Computed values

According to r2SCAN+rVV10, Ba5P2O2 (Ima2) has a c_v at 298 K of 0.272 J g⁻¹ K⁻¹.
According to HSE06 with spin–orbit coupling, electron carriers in BaVO3Cl (Pnma, No. 62) has a thermoelectric power at 900 K and a carrier density of 1e+18 cm⁻³ of -750 μV K⁻¹, a thermoelectric power at 900 K and a carrier density of 1e+19 cm⁻³ of -551 μV K⁻¹, a thermoelectric power at 900 K and a carrier density of 1e+20 cm⁻³ of -353 μV K⁻¹ and a thermoelectric power at 900 K and a carrier density of 1e+21 cm⁻³ of -155 μV K⁻¹.